First-principles data

| Formula | Symmetry | Method | Remark | Bulk modulus K [GPa] |
|---|---|---|---|---|
| trigonal Au2 Co1 Ga2 | P3m1 | r2SCAN meta-GGA | doubtful | 104 |